DFT results

Compound, Symmetry, Case, Theory, Remark, Result
β-Si3N4, P63/m, "O on N's site next to a vacancy of N, charge +1, spin 1/2, on the N site with 3 Si at a mean 1.73 Å and the N site with 3 Si at a mean 1.74 Å, about Cs symmetry, nucleus: N with 3 Si at 1.71 to 1.73 Å, 2.79 Å from the atom with the most spin", r2SCAN on HSE06 geometries, this charge is never the stable one; in a test radical the isotropic part was over 25% off the all-electron value, isotropic ¹⁴N hfcc 30.3 MHz; b(¹⁴N) in A∥ = a + 2b 7.10 MHz
wurtzite AlN, -, "carbon on the nitrogen site (C_N), charge +2, spin 1/2, about Cs symmetry, nucleus: N with 4 Al at 1.84 to 1.91 Å, 3.16 Å from the atom with the most spin, mean of 2 alike", PBEsol on HSE06 geometries, this charge is never the stable one; the ground state is unsure, isotropic ¹⁴N hfcc 4.69 MHz; b(¹⁴N) in A∥ = a + 2b 2.53 MHz; local spin population from Voronoi analysis 0.048 electrons